{"formula": "Rh2 Y1 Zn1", "sg": "P4/mmm", "xc": "r²SCAN", "highest Γ-point phonon frequency without LO–TO splitting [1/cm]": 216, "wavenumber of the softest optical phonon [1/cm]": 96, "Y vibrational wavenumber (in phase with its own images) [1/cm]": 163}
{"formula": "Co3 O6 Sc1", "sg": "C2/m", "xc": "r²SCAN", "magnetization M [Bohr magnetons per atom]": 0.00}
{"formula": "Be1 Ca1 F4", "sg": "I4_1/a", "xc": "r²SCAN", "G [GPa]": 45.8, "E-modulus [GPa]": 118}
{"formula": "B4 Nb3", "sg": "Immm", "xc": "r²SCAN", "magnetization M [Bohr magnetons per atom]": 0.00}
{"formula": "Y2PdH2", "sg": "I4/mmm", "xc": "r²SCAN", "formation energy [eV atom⁻¹]": -0.80}
{"formula": "B2 C1 Ir2 Y1", "sg": "I4/mmm", "xc": "r²SCAN", "mean atomic volume [Å³ per atom]": 12.5}
{"formula": "Ag1 Cl5 Li4", "sg": "R-3m", "xc": "a fit to the RPA's screening (on r2SCAN's bands)", "screening parameter [Å⁻¹]": 1.32}
{"formula": "Mg1 Se4 Si1 Tl2", "sg": "I-42m", "xc": "an optimally tuned hybrid (PBE-based, with a spin-orbit correction)", "theoretical lowest direct band gap minus fundamental band gap from the optimally tuned hybrid [eV]": 0.04}
{"formula": "Na4Sn3O8", "sg": "P4132", "xc": "r²SCAN", "mean atomic volume [Å³ per atom]": 13.0}
{"formula": "Br2 I1 Li1", "sg": "P4_2/m", "xc": "r2SCAN+D4", "formation energy [eV atom⁻¹]": -0.84}
{"formula": "RbSiH3", "sg": "R3m", "xc": "r²SCAN", "formation energy [eV atom⁻¹]": -0.17}
{"formula": "B4 Be1 Li1 N5", "sg": "Cmcm", "xc": "r2SCAN+rVV10", "magnetization M [Bohr magnetons per atom]": 0.00}
{"formula": "N4 Si1 Th2", "sg": "Fddd", "xc": "r²SCAN", "high-frequency dielectric constant": 6.94, "lowest zone-centre optical mode frequency [1/cm]": 62, "max. Gamma-point phonon frequency (incl. LO/TO splitting) [1/cm]": 818, "average polar-mode frequency ⟨ω⟩ [1/cm]": 176}
{"formula": "Heusler HoCu2In", "xc": "r²SCAN", "remark": "4f moments left out", "magnetization M [Bohr magnetons per atom]": 0.00}
{"formula": "Cu1 F5 K1 Li1", "sg": "Amm2", "xc": "r²SCAN", "formation energy [eV atom⁻¹]": -2.37}
{"formula": "sulvanite-type Cu3VTe4", "xc": "r²SCAN", "mean atomic volume [Å³ per atom]": 25.7}